Computed values

## F adsorbed on clean W(100), coverage 10.0 nm⁻², surface unit cell of 0.80 nm²
r2SCAN+rVV10 results
remark: from a provisional projection; r2SCAN+rVV10's magnetism here may be an artefact
pre-modification mean ICOHP of the W-W back bonds that survive, at surface W that becomes bonded to 1 added F: -2.53 eV
mean ICOHP of remaining tungsten–tungsten back bonds after the modification at surface W attached to 1 added F: -1.80 eV